When MgZnSnO4 (magnesium zinc tin oxide) (space group No. 74) (at 3 GPa) is calculated with PBEsol, the first-shell Zn bond distance (max.) is 2.159 Å and the relative volume change is -1.942 %. When ordered Mg0.5Zn0.5O (space group No. 59) (-2% biaxial strain in the (010) plane) is calculated with PBEsol, the first-shell Zn bond distance (max.) is 2.161 Å and the strain perpendicular to the (010) plane is 1.931 %. When ZnSiO3 (space group No. 12) (+2% uniaxial strain along [010]) is calculated with PBE, the first-shell Zn bond distance (max.) is 2.032 Å and the average lateral strain is -0.386 %. We ran PBE on MgZn5O6 (magnesium zinc oxide) (space group No. 8) (-3.6% biaxial strain in the (001) plane) and found that its first-shell Zn bond distance (max.) is 1.988 Å and its strain perpendicular to the (001) plane is 3.243 %. When wurtzite-derived ZnSiN2 (at 15 GPa) is calculated with r2SCAN, the first-shell Zn bond distance (max.) is 2.006 Å and the relative volume change is -5.938 %. When ordered Mg0.25Zn0.75O (space group No. 25) (-1.6% uniaxial strain along [100]) is calculated with PBE, the first-shell Zn bond distance (max.) is 2.003 Å and the average lateral strain is 0.549 %. When Zn3S2Se (space group Imm2) is calculated with PBEsol, the first-shell Zn bond distance (max.) is 2.438 Å. When MgZnW2O8 (magnesium zinc tungsten oxide) (space group No. 3) (-2.4% uniaxial strain along [001]) is calculated with PBEsol, the first-shell Zn bond distance (max.) is 2.214 Å and the average lateral strain is 0.801 %. When Ni5AuZn6 (space group Pmmm) (-0.5% uniaxial strain along [100]) is calculated with PBEsol, the first-shell Zn bond distance (max.) is 2.889 Å and the average lateral strain is 0.209 %. We ran PBE on MgCdZn2Se4 (magnesium cadmium zinc selenide) (space group No. 6) (+1.6% biaxial strain in the (001) plane) and found that its first-shell Zn bond distance (max.) is 2.558 Å and its strain perpendicular to the (001) plane is -1.431 %.